First-principles data

formula	system	method	remark	total spin magnetic moment (q = -2) [μ_B]	shortest bond length of the C atom, to O, charge state -2 [angstrom]	net atomic charge on the C atom from IAO population analysis, charge state -2 [e]
polar-face SiO2/4H-SiC structure with one Si atom near the interface replaced by C	0.9 Å into the amorphous SiO2 from interface 2, the C face, (000-1), of 4H-SiC against SiO2, at a site bonded to 1 C + 3 O	HSE06	one site in one model	0.00	1.403	0.09